Calculated properties

## tetragonal Tl$_{2}$GaGe$_{2}$Si$_{2}$BO$_{12}$ [I4$_{1}$, tetragonal]
DFT-r2SCAN results
density: 5.07 g/cm³
energy above competing phases: 15 meV/atom
cohesive energy: 5.39 eV/atom

## rhombohedral ZrV$_{2}$O$_{7}$ [R$\bar{3}$, rhombohedral]
DFT-r2SCAN results
density: 2.61 g/cm³
energy above competing phases: -35 meV/atom
cohesive energy: 6.38 eV/atom
expt.: ZrV2O7 (cubic, Pa-3): density 3.0223 g/cm³ (ceramic, 300 K, XRD Rietveld refinement)

## tetragonal NdMn$_{2}$Ge$_{2}$ [I4/mmm, tetragonal]
DFT-r2SCAN results
density: 6.98 g/cm³
energy above competing phases: -121 meV/atom
states at Fermi level: 0.45 per eV per atom

## tetragonal Ca$_{3}$GeSe$_{4}$ [P4/mmm, tetragonal]
r2SCAN+rVV10 results
density: 4.23 g/cm³
cohesive energy: 4.46 eV/atom

## tetragonal Cu$_{2}$PdO$_{3}$ [P4$_{2}$/mmc, tetragonal]
r2SCAN+U results
density: 6.83 g/cm³
energy above competing phases: 46 meV/atom
states at Fermi level: 0.14 per eV per atom

## orthorhombic P$_{2}$O [Cmce, orthorhombic]
rev-vdW-DF2 results
density: 2.45 g/cm³
energy above competing phases: 466 meV/atom
states at Fermi level: 0.19 per eV per atom

## SrO2 [P3121]
r2SCAN+rVV10 results
density: 4.39 g/cm³
energy above competing phases: 25 meV/atom
cohesive energy: 4.69 eV/atom
expt.: SrO2 (tetragonal, I4/mmm): density 4.78 g/cm³ (298 K)

## rhombohedral Ta$_{3}$N$_{2}$ [R$\bar{3}$m, rhombohedral]
r2SCAN+rVV10 results
density: 15.54 g/cm³
cohesive energy: 7.90 eV/atom
states at Fermi level: 0.411 per eV per atom

## double perovskite Ca$_{2}$ScNbO$_{6}$
DFT-r2SCAN results
density: 4.28 g/cm³
energy above competing phases: -25 meV/atom
cohesive energy: 6.59 eV/atom

## face-centered cubic Nd
r2SCAN+rVV10 results
density: 6.87 g/cm³
states at Fermi level: 1.318 per eV per atom
expt.: Nd (hex, P63/mmc): density 7 g/cm³

## delafossite CuScO2 [R-3m]
DFT-r2SCAN results
density: 4.59 g/cm³
energy above competing phases: 12 meV/atom
cohesive energy: 5.99 eV/atom

## orthorhombic Y$_{3}$Ge$_{5}$
DFT-r2SCAN results
density: 6.08 g/cm³
energy above competing phases: 0 meV/atom
cohesive energy: 4.74 eV/atom
states at Fermi level: 0.35 per eV per atom

## monoclinic Tl$_{2}$VO$_{3}$ [P2$_{1}$/m, monoclinic]
r2SCAN+U results
density: 7.28 g/cm³
energy above competing phases: 45 meV/atom

## rhombohedral Au$_{3}$InO$_{6}$ [R$\bar{3}$m, rhombohedral]
DFT-r2SCAN results
density: 8.38 g/cm³
energy above competing phases: 55 meV/atom
cohesive energy: 3.52 eV/atom

## tetragonal CdZnTe$_{2}$ [I$\bar{4}$2d, tetragonal]
r2SCAN+rVV10 results
density: 5.77 g/cm³
energy above competing phases: 4 meV/atom
cohesive energy: 2.53 eV/atom

## BaBiO2Br [Pnma]
r2SCAN+rVV10 results
density: 6.75 g/cm³
energy above competing phases: 18 meV/atom
cohesive energy: 4.56 eV/atom

## tetragonal CuAlGe$_{2}$P$_{4}$ [I$\bar{4}$, tetragonal]
r2SCAN+rVV10 results
density: 3.87 g/cm³
energy above competing phases: -5 meV/atom
cohesive energy: 4.06 eV/atom

## monoclinic Cs$_{3}$InSb$_{2}$ [C2/m, monoclinic]
DFT-r2SCAN results
density: 4.04 g/cm³
energy above competing phases: 25 meV/atom
cohesive energy: 2.17 eV/atom

## orthorhombic MgBi$_{2}$ [Pnnm, orthorhombic]
r2SCAN+rVV10 results
density: 8.29 g/cm³
energy above competing phases: 66 meV/atom
cohesive energy: 2.40 eV/atom
states at Fermi level: 0.37 per eV per atom

## PbCuGe2O6 [P21/c]
r2SCAN+U results
density: 6.70 g/cm³
energy above competing phases: 28 meV/atom

## cubic Pd$_{6}$TeO$_{8}$ [Fm$\bar{3}$m, cubic]
r2SCAN+rVV10 results
density: 6.76 g/cm³
energy above competing phases: 97 meV/atom
cohesive energy: 4.08 eV/atom

## Ti2VO6 [Pmn21]
r2SCAN+U results
density: 4.33 g/cm³
energy above competing phases: 17 meV/atom

## MgFe2PtO6 [R3]
r2SCAN+U results
density: 6.78 g/cm³
energy above competing phases: 21 meV/atom

## trigonal LiCaAsO$_{4}$ [P31c, trigonal]
DFT-r2SCAN results
density: 3.49 g/cm³
energy above competing phases: 5 meV/atom
cohesive energy: 4.89 eV/atom